Formula	Case	Method	Remark	Core-level C 1s binding-energy shift (relative to C bonded to 3 H and N in gaseous Mo(NMe2)4) [eV]	Initial-state part of the C 1s shift (relative to C bonded to 3 H and N in gaseous Mo(NMe2)4) [eV]	Final-state (screening) part of the C 1s shift (relative to C bonded to 3 H and N in gaseous Mo(NMe2)4) [eV]
(101) surface of α-cristobalite SiO₂ with a single-silanol density of 4.9 nm⁻²	C atom (in C4H13MoN2; bonded to 3 H and N; 1.8 Å above the adsorbate-free surface's top heavy atom; one of 2 alike) of the adsorbed product of the step O-Mo(NMe2)3* → O-MoH(NMe2)2* + MeN=CH2 (earlier: Mo(NMe2)4 binds at O-H and loses NMe2 as HNMe2), coverage 0.61 × 10¹⁴ cm⁻²	r2SCAN ΔSCF on r2SCAN+rVV10 geometries	not checked against measurements; not fully relaxed in its magnetic state; the product may have lower forms	0.23	0.74	-0.51